Calculated properties

bond-breaking step H2O2* → OOH* + hydrogen adatom on molybdenum (110) with a preadsorbed PF3 density of 3.6 nm⁻², 1.12 nm² cell / optB88-vdW//rev-vdW-DF2 (remark: the same calculation in rev-vdW-DF2 missed its lab check on clean surfaces' barriers; only an estimate, as no saddle converged; a reactant or product has no intact minimum) / energy of the transition state relative to the gas-phase reactant -0.99 eV
clean Ta(110) surface after uptake of 26.1 O atoms/nm², 0.92 nm² cell / r2SCAN+rVV10 (remark: a rebuilt layer, which a real surface needn't reach; from a provisional projection) / mean ICOHP of the intact back bonds to Ta before the modification (surface Ta bonded to 3 O of the added atoms) -2.14 eV / mean ICOHP of the intact back bonds to Ta after the modification (surface Ta bonded to 3 O of the added atoms) -1.70 eV
2H-AlN, Li_Al center, charge +1, spin 3/2, about C3v symmetry, nucleus: Al with 4 N at 1.87 to 1.92 Å, 1.92 Å from the atom with the most spin, mean of 3 alike / r2SCAN on HSE06 geometries (remark: the isotropic part lacks core polarization) / isotropic ²⁷Al hyperfine coupling a -8.06 MHz / axial ²⁷Al hyperfine coupling b (A∥ = a + 2b) 0.54 MHz
α-AlF3 (11-20) surface, reaction AlBr* + F* + HBr(g) → AlBr2* + HF(g) at a top Al atom (originally bonded to 5 F), 1.39 nm² cell / ωB97M-V//r2SCAN+rVV10 (remark: not checked against measurements; a state may be metastable) / reaction energy of the ligand's uptake 0.76 eV
a shorted capacitor of wurtzite Al0.67Sc0.33N (0001) between Pt(111) electrodes, 8 cation planes thick, ordered alloy with zigzag chains of the rarer cation, fcc Pt strained to fit the film, abrupt single-domain model, with Al in place of the metal of the electrode's first plane at its top interface / LDA on r2SCAN+rVV10 geometries (remark: not checked against measurements; an electrode reconstructed) / difference between the polarities in the two interfaces' mean electron barrier (polarized up minus down) -0.55 eV / energy difference between the polarities (polarized up minus down) 3.66 J/m²
bare Cu(100), band of the symmetric N-C stretch of CH3 bonded to N (one mode per cell) at the reacting site after the step SiMe3(NMe2) → SiMe3* + NMe2*, 1.0 nm² cell / rev-vdW-DF2 (remark: such values missed their lab check in r2SCAN+rVV10; the product may have lower forms) / harmonic wavenumber 899 cm-1
Hf0.5Zr0.5O2(100) thin-film capacitor (tetragonal P42/nmc phase, Ir(110) electrodes, short-circuited), 8 cation planes thick, ordered alloy, clamped to the polar phase's lattice, pseudocubic indices, fourfold axis in the plane along the polar phase's long axis, fcc Ir strained to fit the film, abrupt single-domain model / TASK on r2SCAN+rVV10 geometries (remark: the same calculation in HSE06 missed its lab check) / electron barrier (mean of both interfaces) 2.35 eV / hole barrier (mean of both interfaces) 3.21 eV
substrate-free Hf0.5Zr0.5O2 film with a thickness of 6 cation layers, cut parallel to the (100) plane of the polar Pca21 crystal, polar axis c, Hf and Zr in alternate planes, with 1 × (O added as a peroxide) on each face per 26 Å² cell / LDA on r2SCAN+rVV10 geometries (remark: not checked against measurements; the bare film is only metastable) / energy change from the bare film (per O added as a peroxide, taking up O2, negative if favorable) -0.396 eV
clean bixbyite In2O3(111) surface, O atom (bonded to C, and to In of the surface; accepting an H bond from O) of intact adsorbed acetylacetone (enol), coverage 0.56 per nm² / HSE06 ΔSCF on r2SCAN+rVV10 geometries (remark: not checked against measurements; at best metastable, as a reacted form is lower) / core-level O 1s binding-energy shift (relative to O bonded to C in gaseous Hacac) -1.04 eV
homogeneous gas reaction in which Mo(CH2CHCHCH2)2 oxidatively adds HI to afford MoH(CH2CHCHCH2)2I / ωB97M-V//ωB97X-D3(BJ) (remark: this method missed its lab check on transition metals' reaction enthalpies; a species has a lower, rearranged form) / reaction enthalpy at 298 K -178.0 kJ/mol / Gibbs energy of reaction at 100 °C and 1 bar -114.6 kJ/mol / Gibbs energy of reaction at 200 °C and 1 bar -97.2 kJ/mol / Gibbs energy of reaction at 300 °C and 1 bar -79.8 kJ/mol / Gibbs energy of reaction at 400 °C and 1 bar -62.3 kJ/mol
monoclinic HfO2 (space group P21/c), Ca on Hf's site next to N on O's site, charge +2, spin 1/2, on the O site with 3 Hf at a mean 2.08 Å, about C1 symmetry, nucleus: N with 2 O at 1.35 to 1.36 Å, 2 Hf at 2.38 to 2.60 Å and 1 Ca at 2.49 Å, part of the defect and with the most spin / r2SCAN on HSE06 geometries / quadrupole coupling eQVzz/h of ¹⁴N 4.99 MHz / net spin on the atom (in its Voronoi cell) 0.607 electrons
amorphous In-Ga-Zn oxide (In:Ga:Zn = 2:1:2), O atom (neighbours Ga at 1.95 Å (which has 5 O), Zn at 1.96 Å (4 O), Zn at 2.00 Å (4 O), In at 2.10 Å (4 O)), defect-free, quenched sample 7 / HSE06 ΔSCF on r2SCAN geometries (remark: not checked against measurements; a learned potential made the glass) / core-level O 1s binding-energy shift (relative to its element's mean in the defect-free film) 0.58 eV
amorphous In-Ga oxide (In:Ga = 3:1), O atom (bonded to 2 In and 1 Ga; 2.93 Å from the defect) at an O vacancy (charge +2; the missing O was bonded to 2 In and 2 Ga; nearest metals Ga at 2.0 Å, Ga at 2.1 Å, In at 2.6 Å, In at 2.7 Å and In at 3.6 Å) / r2SCAN (remark: not checked against measurements; a learned potential made the glass; without the cell's charged background, about 0.2 eV higher per unit of positive charge; with the core hole its sign may differ) / initial-state O 1s binding-energy shift (relative to its element's mean in the defect-free film) -0.19 eV / initial-state O 1s binding-energy shift (relative to the same atom without the defect) 0.06 eV
α-Al2O3, Fe_i center, net spin 0 μB at charge +2 and 1 μB at charge +1, in a metastable form at charge +1 / DD-r2SCAN (remark: the spin is unsure; a lower electronic state was found; such values missed their lab check) / emission width at 0 K (electron capture at charge +2) 0.91 eV / emission width at 0 K (hole capture at charge +1) 0.88 eV
gaseous Ti(SiH3)(NMe2)3, name: tris(dimethylamido)(silyl)titanium / binary-encounter-Bethe (BEB) theory on G0W0 levels//ωB97X-D3(BJ) (remark: not checked against measurements) / total electron-impact ionization cross section at 70 eV 35.6 Å² / total electron-impact ionization cross section at 100 eV 34.3 Å² / total electron-impact ionization cross section at 200 eV 26.8 Å² / total electron-impact ionization cross section at 500 eV 15.6 Å² / total electron-impact ionization cross section at 1000 eV 9.41 Å²
clean anatase TiO2(101), surface O atom (bonded to 2 Ti, and to Ga of the adsorbate; level with the adsorbate-free surface's top heavy atom) beside intact adsorbed GaMe3, coverage 0.86 per nm² / r2SCAN+rVV10 / shortest bond length O-Ti 1.86 Å / longest bond length O-Ti 1.90 Å / bond length O-Ga (to the adsorbate) 2.14 Å
the first transition state in the aqueous cleavage of the Si-Si bond of Si(OH)F-Si on an edge of a ten-atom cage cut from silicon and capped with H, as on a (100) face (a cluster model of silicon) by acid hydrolysis with H3O⁺, 3 further explicit waters, etchant at 1 mol/L, associative path; at this point: Si-O forms / B3LYP-D4/C-PCM / Si-Si distance (bond to the leaving group) 2.347 Å / magnitude of the imaginary frequency 76 cm-1 / Si-O distance (forming bond) 2.775 Å / angle between the forming bond and the bond to the leaving group 80 degrees
clean InP(110), Si atom (in Cl3Si; bonded to 3 Cl, and to In of the surface) of the adsorbed product of the step Si2Cl6 → SiCl3* + SiCl3* (SiCl3 = trichlorosilyl), coverage 0.68 per nm² / HSE06 ΔSCF on r2SCAN+rVV10 geometries (remark: its lab check passed, but had no case like this; the product may have lower forms) / core-level Si 2p3/2 binding energy (from the vacuum level of the adsorbate-free surface, calibrated to one measured line) 107.00 eV
gaseous Ni(CO)3(PMe3), name: tricarbonyl(trimethylphosphine)nickel / PBE0-D3(BJ)//ωB97X-D3(BJ) (remark: not checked against measurements; the ion is at best metastable) / anion vertical detachment energy (the anion is in loosely held pieces) 1.49 eV
TiTaN2 (space group I41/amd), Zn_N center, an ordered alloy / optB86b-vdW on r2SCAN geometries (remark: not checked against measurements) / solution energy (against bulk Zn and N2) 6.69 eV
Mg/Ge co-substituted wurtzite AlN with cation-site fractions of 4.17% Mg and 4.17% Ge, stress-free, one quasi-random Al44Mg2Ge2N48 cell, uniform polarization reversal through the layered hexagonal structure / r2SCAN (remark: the same calculation in r2SCAN+rVV10 missed its lab check; real films switch at far lower fields) / intrinsic coercive field from the path's steepest slope (forward) 32.8 MV/cm / intrinsic coercive field from the path's steepest slope (backward) 33.4 MV/cm
α-cristobalite SiO2(101) slab with single (Q3) silanols at a coverage of 4.9 nm⁻², surface O atom (bonded to Si, and to W of the adsorbate; 0.3 Å below the adsorbate-free surface's top heavy atom) beside the adsorbed product of the step O-WCl4* + H2S → O-WCl3(SH)* + HCl (earlier: WCl5 binds at O-H and loses Cl as HCl), coverage 0.61 per nm² / HSE06 ΔSCF on r2SCAN+rVV10 geometries (remark: its lab check passed, but had no case like this; the product may have lower forms) / core-level O 1s binding energy (from the vacuum level of the adsorbate-free surface, calibrated to one measured line) 538.40 eV / core-level O 1s binding-energy shift (relative to the substrate's own line) 0.45 eV
dissociation of adsorbed Si2Cl6 into SiCl2SiCl3* and Cl* on Si-terminated TiSi2(111) (C54 structure) bearing 8.8 Cl atoms per nm², 1.36 nm² cell / r2SCAN+rVV10//rev-vdW-DF2 (remark: the same calculation in rev-vdW-DF2 missed its lab check on clean surfaces' barriers; the layer has a lower arrangement that the search missed; the surface itself rearranges; counts from the reactant's rearranged layer; the search may have missed a lower arrangement of the layer; may include a further rebuilding of the surface; it binds differently on the clean surface) / energy of the transition state less that on the clean surface, both relative to the gas 1.62 eV
InAlP2 (P-4m2) with 3.12% of the P sites occupied by Te (6.8×10²⁰ cm⁻³), ordered alloy, periodic array of neutral dopants, at the undoped r2SCAN lattice, no spin-orbit coupling / TASK on r2SCAN geometries (remark: not checked against measurements) / Fermi level above the conduction band edge (undoped host with as many electrons in rigid bands) 0.159 eV / density of states at the Fermi level (undoped host with as many electrons in rigid bands) 4.7e+21 per eV per cm³